First-principles data

Compound	Symmetry	Case	Method	Remark	Result
cubic Sr2AlAsO6	#225	-	r²SCAN+D3(BJ)-ATM	-	lowest optical phonon at the zone centre (negative if imaginary) 133.1 cm⁻¹; mean electronic relative permittivity 3.791; long-wavelength refractive index (mean over directions) 1.947; birefringence (extraordinary less ordinary index) 0.000
rhombohedral CdPb3SeTe3	#160	-	GGA-PBEsol	-	mean electron effective mass 0.18 m_e
monoclinic Sc2CuAgSn2S6	#8	[100] axis strained uniaxially by +1%	GGA-PBEsol	doubtful	static dielectric constant 36.6
tetragonal MnZn6CoN2	#139	-	GGA-PBEsol	doubtful	formation energy 0.20 eV/atom
trigonal Ga3PSb2	#156	-	HSE	-	formation energy -0.26 eV/atom
monoclinic ZrTa5Al3C3	#8	-	r²SCAN+SOC	-	computed band gap 0.00 eV
tetragonal YCuMnGe2	#119	[110] axis strained uniaxially by -0.75%	GGA-PBEsol	-	net magnetic moment 0.61 μB/atom
GaAl3As3Sb	Cm	-	HSE	-	computed band gap 1.53 eV